DFT-r2SCAN predicts that orthorhombic Ti2Ru5B4 (Pbam, orthorhombic) has a real part ε1 of the complex permittivity for 633 nm light of 18 and an imaginary permittivity ε″ at 633 nm of 23. DFT-r2SCAN predicts that tetragonal Ti2RhGa (P4/mmm, tetragonal) has a real part ε1 of the complex permittivity for 633 nm light of -2.4 and an imaginary permittivity ε″ at 633 nm of 18. r2SCAN+rVV10 predicts that monoclinic Cu2Te2Se5 (C2/m, monoclinic) has a real part ε1 of the complex permittivity for 633 nm light of 3.6 and an imaginary permittivity ε″ at 633 nm of 25. DFT-r2SCAN gives Sc6PdTe2 (P-62m) a real part ε1 of the complex permittivity for 633 nm light of -2.3 and an imaginary permittivity ε″ at 633 nm of 15. DFT-r2SCAN gives orthorhombic Sc3Pd2Ga9 (Immm, orthorhombic) a real part ε1 of the complex permittivity for 633 nm light of -0.59 and an imaginary permittivity ε″ at 633 nm of 35. r2SCAN+rVV10 gives tetragonal Y3Ru2 (I4/mmm, tetragonal) a real part ε1 of the complex permittivity for 633 nm light of -1.9 and an imaginary permittivity ε″ at 633 nm of 16. r2SCAN+rVV10 predicts that monoclinic Sc6BiSb2Te3 (C2/m, monoclinic) has a real part ε1 of the complex permittivity for 633 nm light of 7.0 and an imaginary permittivity ε″ at 633 nm of 8.8. DFT-r2SCAN predicts that monoclinic Ca3Hf2ZrP6 (C2/m, monoclinic) has a real part ε1 of the complex permittivity for 633 nm light of 4.7 and an imaginary permittivity ε″ at 633 nm of 16. DFT-r2SCAN gives orthorhombic HfZn (Cmcm, orthorhombic) a real part ε1 of the complex permittivity for 633 nm light of -1.6 and an imaginary permittivity ε″ at 633 nm of 12. DFT-r2SCAN gives monoclinic Sc6CSe3S2 (C2/m, monoclinic) a real part ε1 of the complex permittivity for 633 nm light of 1.0 and an imaginary permittivity ε″ at 633 nm of 5.4. DFT-r2SCAN predicts that ScNiRhSi3 (I4/mmm) has a real part ε1 of the complex permittivity for 633 nm light of -0.84 and an imaginary permittivity ε″ at 633 nm of 19. DFT-r2SCAN predicts that tetragonal TiAu4Zn5 (P4/mmm, tetragonal) has a real part ε1 of the complex permittivity for 633 nm light of -9.7 and an imaginary permittivity ε″ at 633 nm of 18. DFT-r2SCAN gives Pt2TiAl (Pmmn) a real part ε1 of the complex permittivity for 633 nm light of 0.97 and an imaginary permittivity ε″ at 633 nm of 21. r2SCAN+rVV10 predicts that BaSn2Te4 (I422) has a real part ε1 of the complex permittivity for 633 nm light of 7.4 and an imaginary permittivity ε″ at 633 nm of 12. DFT-r2SCAN predicts that CeMg2P2 (P-3m1) has a real part ε1 of the complex permittivity for 633 nm light of 4.5 and an imaginary permittivity ε″ at 633 nm of 2.5. DFT-r2SCAN predicts that hexagonal ScHfTi (P-6m2, hexagonal) has a real part ε1 of the complex permittivity for 633 nm light of 7.9 and an imaginary permittivity ε″ at 633 nm of 26.